Simulation summary

formula	space group	system	functional	remark	lattice relaxation energy in charge state -2, starting from the relaxed structure of charge state -3 [eV]	mean number of phonons emitted (Huang–Rhys factor) on relaxing in charge state -2 from the charge -3 geometry	effective phonon energy at charge -2, -2/-3 configuration coordinate [meV]	lattice relaxation energy in charge state -3, starting from the relaxed structure of charge state -2 [eV]	mean number of phonons emitted (Huang–Rhys factor) on relaxing in charge state -3 from the charge -2 geometry	effective phonon energy at charge -3, -2/-3 configuration coordinate [meV]
monoclinic HfO$_2$	#14	rhodium on the hafnium site (Rh$_{\mathrm{Hf}}$), net spin moment: 1 μB for charge -2, 0 μB for charge -3, metastable defect configuration for charge -2	HISS	such values missed their lab check	1.02	29	29	0.98	28	29